Computed values

| Formula | Symmetry | Functional | Energy of mixing from In4SSeTe4 and Bi4SSeTe4 in the Cm structure [meV/atom] |
|---|---|---|---|
| InBi₃SSeTe₄ | Cm | r2SCAN+D3(BJ) | 14.28 |